Q: What does r2SCAN give for an O atom (neighbours Ga at 1.88 Å (which has 4 O), In at 2.03 Å (4 O), In at 2.19 Å (5 O); 2.25 Å from the defect) at an O vacancy (charge +1; the missing O was bonded to 3 In and 1 Ga; nearest metals In at 1.9 Å, In at 2.1 Å, Ga at 2.4 Å, In at 2.6 Å and In at 3.8 Å) in amorphous In-Ga oxide (In:Ga = 1:1) (remark: not checked against measurements; a learned potential made the glass; this form is never the stable one in HSE06)?
A: The isotropic ¹⁷O hyperfine constant a_iso is -53.5 MHz, the smallest-magnitude principal value of the ¹⁷O hyperfine tensor is -44.2 MHz, the intermediate-magnitude principal value of the ¹⁷O hyperfine tensor is -44.4 MHz and the largest-magnitude principal value of the ¹⁷O hyperfine tensor is -71.8 MHz.

Task: estimate the PW6B95-D3(BJ)//ωB97X-D3(BJ) result for the pre-reaction complex of the gas-phase protolysis NbF5 + N2H4 → Nb(NH2NH)F4 + HF (spin multiplicity 1) (remark: not checked against measurements).
Answer: H − H(separated reactants) at 298 K -119.2 kJ/mol